Calculated properties

LiAl2TaW2N6 (space group C2221) was studied in DD-RSH-CAM with spin-orbit coupling, where its computed energy gap equals 1.31 eV.
Within r2SCAN+rVV10, NaSbSe2 (space group C2/c) is found to have a static permittivity ε_s in the screened Coulomb potential of a point charge of 22.7.
The (1 0 1) surface of OsIrSiP7 (space group P21) was studied in r2SCAN, where its E_surf equals 1.56 J/m2.
Y7H2O7F5 (space group R3) was studied in r2SCAN, where its formation enthalpy equals -3.72 eV atom⁻¹.
Within revTPSS, ReIrAl3 (space group I41/amd) is found to have a magnetization M of 0.00 Bohr magnetons per atom.
CuZn2AlS4 (space group I-4) was studied in HSE06, where its formation enthalpy equals -0.97 eV atom⁻¹.
TlPO4 (space group Cmcm) was studied in HSE06, where its computed energy gap equals 2.56 eV.
Within r2SCAN, V_Ba^{0} in BaPtBi (space group P-6m2) (Ba-rich chemical potentials) is found to have an E_form of 4.18 eV.
Th2Ru2In (space group P4/mbm) was studied in PBEsol, where its B_0 equals 124 GPa.
Zr2FeCo5B2 (space group P4/mbm) was studied in r2SCAN, where its mass density equals 8.02 g cm⁻³, its decomposition energy (negative if stable) equals 66 meV/atom, its cohesion energy equals 5.60 eV atom⁻¹ and its density of states at the Fermi energy equals 0.36 per eV per atom.
V_Ge^{0} in stillwellite-type LaGeBO5 (space group P31) was studied in r2SCAN, where its change in net magnetic moment per vacancy equals 2 μ_B.
Within r2SCAN, Mg2Pt13Ag5 (space group R3m) is found to have a volume per atom of 15.6 Å^3/atom.